Computed values

According to r²SCAN, a neutral Y-on-Ca antisite (Y_Ca) in CaYNi2As2 (P6_3/mmc, no. 194) (relative to the pure elements, supercell of 36 atoms) has a defect formation enthalpy ΔH_f of -0.68 eV.
At the r²SCAN level, Mg on the Au site (Mg_Au) (site 3 of 3) in Ba2AgAu4Sb3 (C222, no. 21) (on 1 of 12 sublattice sites) shows a cell length a of 6.870 Å, a b-axis lattice constant of 6.918 Å, a c lattice constant of 11.05 Å, a mean distance between the dopant and its 5 nearest neighbours of 2.795 Å and a lattice volume change on a per-atom basis of 0.876 %.
According to HSE06, a (100)-oriented surface of Ti3Al (I4/mmm, no. 139) (7.9 Å thick film) has a DOS near E_F (about ±0.2 eV) of 0.787 states/eV per atom.
According to AM05, a (10-10)-oriented surface of Ti3MoRh2 (P-3m1, no. 164) (11.3 Å thick film) has a calculated bandgap of 0.00 eV.
According to PBEsol, Ga substituting for Al in ZrRhAl2 (P4/mmm) (1 in 16) has a DOS near E_F (about ±0.4 eV) of 0.559 states/eV per atom.
In experiments on undoped BaTiO3 (perovskite, P4mm), the band gap is 3.3 eV (approximate). At the DD-PBE0 level, Rh on the Ti site (Rh_Ti) in rhombohedral BaTiO3 (R3m, no. 160) (on 1 of 7 sublattice sites) shows a calculated largest energy gap near the Fermi level of 1.604 eV, a calculated energy separation between the highest filled and lowest empty states of 1.323 eV, a total magnetization of the cell of 1 μ_B and a max. atomic spin moment m_s of 0.625 μ_B.
According to OFR2, As on the P site (As_P) (next to 2 Al, 1 Ga and 1 P) in GaAlP2 (C2/m, no. 12) (on 1 of 16 sublattice sites) (remark: doubtful: it includes the strain energy of another functional's geometry) has a substitution energy E_sub of 0.26 eV.
According to r²SCAN, Se on the C site (Se_C) in V4AlC2 (Cmcm, no. 63) (on 1 of 12 sublattice sites) has a DOS near E_F (about ±0.4 eV) of 0.633 states/eV per atom.
According to HSE06, Sn substituting for Sb (site 1 of 2) in Ba3Sb2O (Pbam) (1 in 16) (remark: doubtful: a missing or small moment may come from starting with too little spin, or none) has a calculated largest energy gap near the Fermi level of 0.427 eV and a calculated energy separation between the highest filled and lowest empty states of 0.000 eV.
At the r²SCAN level, Zr6PtPd (I4/mmm, no. 139) shows a DOS near E_F (about ±0.2 eV) of 0.754 states/eV per atom.
According to PBEsol, the (100) surface of Cd4ZnSTe4 (Imm2) (6.7 Å film) (remark: doubtful: the cells may differ in a second way, such as a distortion that only some of them made, so their differences needn't come from the stated change) has a film thickness measured between the outermost atomic centers of 4.992 Å.
According to r²SCAN, RuNi5Al6 (Cmmm) has a calculated bandgap of 0.00 eV.
At the HSE06 level, a neutral Au vacancy defect (Vac_Au) in Au4In (C2/m, no. 12) (supercell size: 30 atoms, chemical potential limit: Au-rich) (remark: doubtful: it includes the strain energy of another functional's geometry) shows a defect formation enthalpy ΔH_f of 0.36 eV.
At the PBEsol level, a (110)-oriented surface of Nb5Mo4Al (P4/mmm, no. 123) (6.9 Å thick film) shows a DOS near E_F (about ±0.2 eV) of 1.007 states/eV per atom.
According to AM05, C on the N site (C_N) (site 1 of 4) in In4Ga3N7 (I-4m2, no. 119) (with 7.14% carbon) (remark: doubtful) has a total magnetization of the cell of 0.222 μ_B and a max. atomic spin moment m_s of 0.090 μ_B.
At the TASK level, a (001)-oriented surface of cotunnite PbCl2 (Pnma, no. 62) (19.9 Å thick film) shows an E_vac − E_CBM of 3.16 eV.